| compound | space group | system | method | result | lab value |
|---|---|---|---|---|---|
| SrHg2Tl | Fm-3m | - | r²SCAN | ρ_calc 10.37 g/cm^3; E_coh 1.62 eV per atom; total DOS at the Fermi energy 0.51 per eV per atom | - |
| Li5Ni2F12 | No. 1 | - | r²SCAN+U | ρ_calc 3.50 g/cm^3; E_hull (compound itself excluded from the hull) 28 meV atom⁻¹ | - |
| Bi9O8Cl11 | No. 2 | nonmagnetic calculation | r²SCAN+rVV10 | ρ_calc 6.62 g/cm^3; E_coh 3.58 eV per atom | - |
| La4Cu3RhO12 | No. 2 | - | r²SCAN | ρ_calc 7.28 g/cm^3; E_hull (compound itself excluded from the hull) 3 meV atom⁻¹; E_coh 5.64 eV per atom; total DOS at the Fermi energy 0.04 per eV per atom | - |
| MnVS2 | No. 186 | - | r²SCAN | ρ_calc 4.26 g/cm^3; E_hull (compound itself excluded from the hull) 46 meV atom⁻¹; E_coh 4.63 eV per atom | - |
| Mn(OH)3·H2O | Pc | - | r²SCAN | ρ_calc 2.88 g/cm^3; E_hull (compound itself excluded from the hull) 49 meV atom⁻¹; E_coh 3.89 eV per atom | - |
| ilmenite-type CaSnO3 | - | - | r²SCAN | ρ_calc 5.14 g/cm^3; E_hull (compound itself excluded from the hull) 13 meV atom⁻¹; E_coh 5.26 eV per atom | CaSnO3 (perovskite type, Pnma): density = 5.572 g/cm³ (X-ray cell volume) |
| ordered ZnTe0.75S0.25 | No. 121 | - | r²SCAN+rVV10 | ρ_calc 5.47 g/cm^3; E_coh 2.78 eV per atom | - |
| Eu2RhSi3 | No. 20 | - | r²SCAN | ρ_calc 6.54 g/cm^3; E_hull (compound itself excluded from the hull) 80 meV atom⁻¹; E_coh 4.70 eV per atom; total DOS at the Fermi energy 0.97 per eV per atom | - |
| (N3S4)(Br3) | No. 11 | - | r²SCAN+D4 | ρ_calc 2.67 g/cm^3; E_hull (compound itself excluded from the hull) 347 meV atom⁻¹ | - |
| EuNi3Cu2 | No. 191 | - | r²SCAN | ρ_calc 8.92 g/cm^3; E_hull (compound itself excluded from the hull) 15 meV atom⁻¹; E_coh 4.10 eV per atom; total DOS at the Fermi energy 1.08 per eV per atom | - |
| MgFeBr4 | No. 166 | - | r²SCAN+rVV10 | ρ_calc 4.30 g/cm^3; E_hull (compound itself excluded from the hull) 3 meV atom⁻¹; E_coh 3.31 eV per atom | - |
| Rb3NpO5 | No. 123 | - | r²SCAN | ρ_calc 5.23 g/cm^3; E_coh 4.65 eV per atom | - |
| LuPt | No. 62 | - | r²SCAN | ρ_calc 14.85 g/cm^3; E_coh 6.39 eV per atom; total DOS at the Fermi energy 0.52 per eV per atom | - |
| BiCrF8 | No. 15 | - | r²SCAN+U | ρ_calc 3.80 g/cm^3; E_hull (compound itself excluded from the hull) 73 meV atom⁻¹ | - |
| ArTl2SiF6 | I4/mmm | - | r²SCAN | ρ_calc 5.35 g/cm^3; E_hull (compound itself excluded from the hull) 32 meV atom⁻¹; E_coh 3.97 eV per atom | - |